{"formula": "Sn2Zn3S3Se2", "sg": "R3m", "xc": "vdW-DF-cx", "remark": "doubtful: it includes the strain energy of another functional's geometry", "E_form [eV per atom]": -0.6}
{"formula": "platinum", "sg": "R-3m, #166", "case": "+2% biaxial strain in the (0001) plane, other dimensions held", "xc": "PET-MAD-S 1.6 (machine-learned potential)", "strain energy per atom [meV/atom]": 18.26, "⟨σ∥⟩ (tension positive) [GPa]": 8.951}
{"formula": "V₃HfSiC₂", "sg": "Cmcm, #63", "xc": "DFT-HSE06", "calculated band-gap energy [eV]": 0.0}
{"formula": "InAu₅Co₄", "sg": "P4/mmm, #123", "xc": "DFT-PBEsol", "lowest zone-centre optic mode frequency (negative when imaginary) [cm⁻¹]": 33.33}